DFT results

Calculations on a Cl atom (in Cl2MoO; bonded to Mo, and to Ti of the surface; Cl-Mo 2.44 Å, Cl-surface Ti 2.58 Å) of reacted MoOCl4 (split into Cl2Mo (on Si and Ti), O (on Si and Ti) and 2 × Cl (on Ti)) on clean C54-TiSi2(001) (coverage 0.64 per nm²) with RPBE ΔSCF on r2SCAN+rVV10 geometries (remark: its lab check passed, but had no case like this; the thin slab distorts; the surface is metastable, as it has a lower form; other products may be lower) yield a core-level Cl 2p3/2 binding energy (from the Fermi level, calibrated to one measured line) of 198.34 eV. With PBEsol on r2SCAN+rVV10 geometries, we obtain for perovskite BaZrO3 with 1 Sc for Zr and 1 Ta for Zr in 8 formula units (lowest arrangement found, stress-free, space group P4/mmm, pseudocubic axes a ≤ b ≤ c) (remark: not checked against measurements; its symmetry isn't settled) a mean Born effective charge of Ba along a of 2.75 e, a mean Born effective charge of Ba along b of 2.75 e, a mean Born effective charge of Ba along c of 2.76 e, a mean Born effective charge of Zr along a of 6.12 e, a mean Born effective charge of Zr along b of 6.12 e and a mean Born effective charge of Zr along c of 6.14 e. With HSE06 ΔSCF on r2SCAN geometries, we obtain for an O atom (neighbours Ga at 1.85 Å (which has 4 O), Ga at 1.93 Å (3 O), Zn at 2.08 Å (4 O); 3.7 Å from the defect) at an O vacancy holding one H (charge -1; as H on metal; the missing O was bonded to 2 Ga and 1 Zn; nearest metals Ga at 1.8 Å, Ga at 1.9 Å, Ga at 3.1 Å, Ga at 3.1 Å and Zn at 3.3 Å) in amorphous Ga-Zn oxide (Ga:Zn = 2:1) (remark: not checked against measurements; a learned potential made the glass; metals trap two of the electrons; without the cell's charged background, about 0.2 eV higher per unit of positive charge) a core-level O 1s binding-energy shift (relative to its element's mean in the defect-free film) of 0.02 eV. Calculations on an O atom (bonded to 2 Ga and 2 Zn; 2.86 Å from the defect) at an O vacancy holding two H (charge 0; as two H on metals; the missing O was bonded to 2 Ga and 1 Zn; nearest metals Zn at 1.7 Å, Ga at 2.3 Å, Ga at 2.3 Å, Zn at 3.4 Å and Ga at 3.4 Å) in a-GaZnO (Ga:Zn = 1:2) with LAK on r2SCAN geometries (remark: such values missed their lab check; a learned potential made the glass) yield a quadrupole coupling C_Q of ¹⁷O of -1.89 MHz. With PBE0-D3(BJ) on r2SCAN+rVV10 geometries, we obtain for the reaction P-O + HCl → P-Cl + H-O of one molecule with one P-O bond in Si28B6P4O75 glass (a borophosphosilicate with Si, B and P in the atomic proportions 14:3:2) (at one 1.56 Å bond picked as typical, with the attacked P bonded to 4 O, and the leaving O to 1 P and 1 Si at an angle of 147° to the bond) (remark: the glass is a bond-switching model) a calculated gap of the cell at Γ (before the molecule comes) of 7.63 eV, a calculated gap of the cell at Γ (with the molecule beside it, before it reacts) of 7.57 eV, a calculated gap of the cell at Γ (at the transition state) of 5.99 eV and a calculated gap of the cell at Γ (in the product) of 7.67 eV. With DFT (r2SCAN), we obtain for an O atom (bonded to 2 Ga and 1 Zn; 3.14 Å from the defect) at interstitial H (charge -1; as H on metal; nearest metals Ga at 1.6 Å, Ga at 1.7 Å, Ga at 2.8 Å, Ga at 3.0 Å and Ga at 3.1 Å) in a-GaZnO (Ga:Zn = 5:1) (remark: such values missed their lab check; a learned potential made the glass; usually not the lowest form at this charge) a quadrupole coupling C_Q of ¹⁷O of 6.16 MHz and a field-gradient asymmetry η of 0.23. Calculations on the second transition state in the aqueous cleavage of the Ge-Ge bond of GeH(GeH3)(OH)-GeH3 (a cluster model of germanium) by NH2O⁻ (3 further explicit waters, etchant at 1 mol/L, associative path; at this point: Ge-Ge breaks) with B3LYP-D4/C-PCM (remark: the vibrations don't confirm a saddle) yield a Ge-Ge distance (bond to the leaving group) of 3.632 Å and a magnitude of the imaginary frequency of 28 cm-1. Calculations on Nb cluster with 5 atoms on Ag(111) (lowest form found, unreacted with the surface) with r2SCAN+rVV10 (remark: this method missed its lab check) yield a binding energy per atom against isolated adatoms (positive if bound) of 2.20 eV, an energy to detach one atom as an isolated adatom of 2.52 eV, an energy per atom relative to the bulk metal of 2.00 eV, a binding energy per atom against free atoms (positive if bound) of 4.76 eV and an energy to split into adsorbed clusters of 3 and 2 atoms of 2.70 eV.